DFT results

Crystal, System, Functional, Remark, Bader charge on Hf in the ground state [e], "Bader charge on Hf in the core-hole state, including the charge of the hole [e]"
"hydroxylated monoclinic HfO2(-111), with 2.3 terminal OH and 2.3 bridging OH per nm²", "surface Hf atom (bonded to 6 O, and to Cl of the adsorbate; 2.0 Å below the adsorbate-free surface's top heavy atom) beside reacted SiMe3Cl (split into C3H9Si (on O) and Cl (on Hf)), coverage 0.76 per nm²", r2SCAN on r2SCAN+rVV10 geometries, other products may be lower, 2.62, 2.74